Calculated properties

According to r2SCAN+rVV10, AsS2 in C2/m, No. 12 has a monolayer electron affinity χ of 4.16 eV, a layer thickness between outermost atomic planes of 2.84 angstrom, a stacking period per layer in the parent crystal of 4.78 angstrom and a d_min (interlayer, atom to atom) of 3.27 angstrom.

According to r2SCAN with HSE06 band edges, Ca vacancy in SrCa4O5 in C2/m (site 4i at 0.4 0 0.6, in the growth that favours it most) has an energy of defect formation with the Fermi level at the gap centre of 0.51 eV.

At the DFT-HSE06 level, a H interstitial in X2-lutetium orthosilicate shows a (+/−) charge transition level above the VBM of 4.12 eV and a (+/−) charge transition level below the CBM of 2.13 eV.

At the DFT-r2SCAN level, Y3Co2(100) in Pnnm, No. 58 (outermost layer Y, subsurface Co) shows a mean tensile surface stress (τ11 + τ22)/2 of 1.1 N/m.

At the r2SCAN with HSE06 band edges level, the Na vacancy in NaLi3SiO4 in I4_1/a, No. 88 (remark: further charges may be stable) shows a ZPL of the conduction-band-to-defect transition (initial charge state 0) of 4.74 eV, a dFC (electron capture, initial charge state 0) of 1.47 eV, an average vibrational quantum for electron capture by a centre of charge 0 of 77 meV, a classical electron capture barrier ΔEb (initial charge 0) of 1.83 eV, a peak emission energy Eem for electron capture at charge 0 (if radiative) of 3.28 eV and a luminescence band width at room temperature for capture of an electron by the defect with charge 0 of 0.83 eV.

According to DFT-r2SCAN, the neutral B vacancy in V2IrB2 in Pnnm, No. 58 (4g site at (0.38, 0.27, 0), under B-rich conditions) has a defect formation energy without geometry optimisation of 1.99 eV and a net magnetic moment change Δμ of 0.0 μ_B.

According to PBE0, Hf at the Al position in w-aluminum nitride has a (+/0) charge transition level above the VBM of 5.32 eV and a (0/−) charge transition level above the VBM of 5.83 eV.

At the DFT-r2SCAN level, the (001) surface of Y5Ta2O12 in C2/m (ending in 2 O over Y) shows a work function of 2.65 eV.

According to DFT-r2SCAN, a (100)-oriented surface of bismuth oxysulfide (Bi2O2S) in Pnnm, No. 58 (outermost layer O, subsurface Bi and S) has a shift of the outer O atoms toward the vacuum, relative to the slab midplane of -0.10 angstrom.

According to DFT-r2SCAN, the (110) surface of Fe14CoGe in Cmmm (ending in 2 Fe (out of Fe3Ge) over 4 Fe) has a work function of 4.34 eV.

At the r2SCAN+U level, a (111)-oriented surface of bismuth nickel manganese oxide (Bi2NiMnO6) in C2/c, No. 15 (outermost layer O (out of Bi2O2), subsurface Bi2O (out of Bi2O2) and O, from the bulk band edges) shows an ionization potential of 5.16 eV.

At the DFT-r2SCAN level, Cd and Pr on each other's sites in PrCd2 in P6/mmm, No. 191 (charge: 0) shows an energy cost of swapping two nearby atoms of 1.74 eV.

According to r2SCAN+rVV10 with HSE06 band edges, Ta at the Hf position in hafnium(IV) iodide (HfI4) in C2/c, No. 15 has a ZPL of the conduction-band-to-defect transition (initial charge state +1) of 1.51 eV, a dFC (electron capture, initial charge state +1) of 0.20 eV, an average vibrational quantum for electron capture by a centre of charge +1 of 19 meV, a lower limit of the Huang-Rhys parameter for electron capture at q = +1 of 10.7, a classical electron capture barrier ΔEb (initial charge +1) of 2.19 eV and a peak emission energy Eem for electron capture at charge +1 (if radiative) of 1.32 eV.

According to DFT-r2SCAN, Cr2VS4(20-1) in C2/m, No. 12 (outermost layer S, subsurface Cr, from the bulk band edges) has an ionization potential of 5.29 eV.

According to r2SCAN with HSE06 band edges, F on O's site in Ga2Si2O7 in P21/c (site 4e at 0.3 0.51 0.15, in the growth that favours it most) has a defect formation energy of the +1 charge state for EF at the valence band edge of -2.93 eV, a defect formation energy of the 0 charge state for EF at the valence band edge of 1.50 eV and a defect formation energy of the -1 charge state for EF at the valence band edge of 6.81 eV.

According to DFT-r2SCAN, YAg(CO3)2(11-1) in C2/c, No. 15 (outermost layer YCO2, subsurface O, from the bulk band edges) has a conduction band minimum below the vacuum level of 2.67 eV.